When the gas-phase reaction HfCpCl3 + SiH(OSiH3)3 → Hf(Si(OSiH3)3)Cl3 + CpH (second reactant: a molecular model of a hydride; surface modeled: silica) is calculated with PW6B95-D3(BJ)//ωB97X-D3(BJ) (remark: not checked against measurements; the saddle lies below the separated products; another of the model's groups binds in the highest saddle, which may lie too low), the activation enthalpy ΔH‡ at 298 K for the singlet pathway from isolated reactants is 212.8 kJ mol⁻¹.
When the gas-phase silylation Rh(EtCp)(CO)2 + SiH4 → Rh(SiH3)(CO)2 + EtCpH (EtCpH: 1-ethylcyclopentadiene) is calculated with r2SCAN-D4//ωB97X-D3(BJ) (remark: not checked against measurements; the saddle lies below the separated products; part of the path wasn't followed, so the barrier may be higher), the activation enthalpy ΔH‡ at 298 K for the singlet pathway from isolated reactants is 118.7 kJ mol⁻¹.
When the gas-phase insertion TiF4 + SiCl2 → Ti(SiCl2F)F3 is calculated with r2SCAN-D4//ωB97X-D3(BJ) (remark: the same calculation in ωB97M-V missed its lab check on activation energies; a lower saddle may exist), the activation enthalpy ΔH‡ at 298 K for the singlet pathway from isolated reactants is -12.1 kJ mol⁻¹.
We ran CCSD(T)//ωB97X-D3(BJ) on the gas-phase silylation reaction Al(CH$_3$)$_2$Cl + SiH$_4$ → Al(SiH$_3$)(CH$_3$)Cl + CH$_4$ (remark: not checked against measurements) and found that its activation enthalpy ΔH‡ at 298 K for the singlet pathway from isolated reactants is 151.3 kJ mol⁻¹.